Calculated properties

We ran r2SCAN with HSE06 band edges on the strontium vacancy ($\mathrm{V_{Sr}}$) in MoN$_3$Sr (P1) (site 1a at 0.06 0.54 0.47) (remark: further charges may be stable) and found that its charge-state transition level (-1/-2) referenced to the VBM is 1.03 eV and its charge-state transition level (-1/-2) under the CBM is 0.39 eV.

We ran r2SCAN+rVV10 on the (11$\bar{2}$0) face of FeSb$_2$Y$_6$ (P$\bar{6}$2m) (terminated by 2 Y, with FeSb$_2$ beneath and, on the other side, Y-terminated, with 2 Y beneath) and found that its surface energy γ̄ (mean of top and bottom surfaces) is 1.08 J/m2 and its average tensile surface stress (τ$_{11}$ + τ$_{22}$)/2 is 1.0 N/m.

When a neutral O vacancy in HfSiO4 (zircon-type, charge 0) is calculated with HSE06 hybrid DFT (remark: this method missed its lab check), the formation energy relative to ½ O$_2$(g) is 5.96 eV.

When substitutional fluorine on the oxygen site ($\mathrm{F_{O}}$) in Al$_2$Ca$_3$O$_{12}$Si$_3$ (Ia$\bar{3}$d) is calculated with r2SCAN with HSE06 band edges, the ZPL for capture of a valence-band hole (initial charge state -1) is 5.26 eV, the E$_{rel}$ (h⁺ capture at q = -1) is 1.81 eV, the ⟨ħω⟩ (h⁺ capture, initial q = -1) is 83 meV, the HR factor S, lower limit (h⁺ capture, charge state -1) is 21.8, the classical barrier ΔE$_b$ for non-radiative hole capture in the -1 charge state is 1.64 eV and the emission peak energy for radiative hole capture in charge state -1 is 3.45 eV.

We ran r2SCAN with HSE06 band edges on substitutional samarium on the calcium site ($\mathrm{Sm_{Ca}}$) in Al$_{14}$Ca$_{11}$O$_{32}$ (C2) (site 4c at 0.13 0.36 0.39, in the growth that favours it most) and found that its defect formation energy of the +1 charge state for E$_F$ at the valence band edge is -3.69 eV and its defect formation energy of the 0 charge state for E$_F$ at the valence band edge is 1.21 eV.

When substitutional silicon on the gallium site ($\mathrm{Si_{Ga}}$) in As$_3$Ga$_5$Se$_3$ (Pmm2) (site 2g at 0 0.34 0.01, in the growth that favours it most) is calculated with r2SCAN+rVV10 with HSE06 band edges, the formation energy with the Fermi level at midgap is 0.58 eV.

When the (010) surface of KV4O10 (Cmcm) (ending in 2 O over KO2) is calculated with r2SCAN meta-GGA, the WF is 6.1 eV.

When the neutral silver vacancy ($\mathrm{V_{Ag}}$) in Ag$_2$GeHgS$_4$ (Pc) (site 2a at 0.23 0.32 0.75, Ag-rich) is calculated with r2SCAN meta-GGA, the formation energy before relaxation is 1.26 eV.